{"compound": "alpha-Al2O3", "space_group": "R-3c", "system": "Hf on Al's site next to Zr on Al's site, charge -1, spin 1/2, about C1 symmetry, nucleus: Al with 6 O at 1.82 to 1.99 Å, 3.23 Å from the atom with the most spin", "method": "DD-PBE0 on HSE06 geometries", "remark": "the isotropic part lacks core polarization", "isotropic hyperfine parameter a for ²⁷Al [MHz]": 17.1, "²⁷Al dipolar hyperfine coupling b (A_∥ = a_iso + 2b) [MHz]": 0.42}
{"compound": "aluminum nitride", "system": "C replacing N paired with Hf replacing Al (C_N–Hf_Al), charge -1, spin 1/2, about Cs symmetry, nucleus: Al with 4 N at 1.85 to 1.91 Å, 5.29 Å from the atom with the most spin", "method": "DD-PBE0 on HSE06 geometries", "remark": "the isotropic part lacks core polarization", "isotropic hyperfine parameter a for ²⁷Al [MHz]": 32.8, "²⁷Al dipolar hyperfine coupling b (A_∥ = a_iso + 2b) [MHz]": 1.58}